Simulation summary

crystal; case; method; remark; A_iso(²⁹Si) [MHz]; ²⁹Si anisotropic hyperfine parameter b (with A∥ = a + 2b) [MHz]
4H-silicon carbide; pair made of silicon on the carbon site and carbon on the silicon site, 4H polytype, charge +1, spin 1/2, on the hexagonal site of C and the quasi-cubic site of Si, about Cs symmetry, nucleus: Si with 4 C at 1.88 to 1.90 Å, 4.84 Å from the atom with the most spin, mean of 2 alike; HSE06; "rough, as it's sensitive to the k-mesh; the isotropic part lacks core polarization"; 8.07; -4.38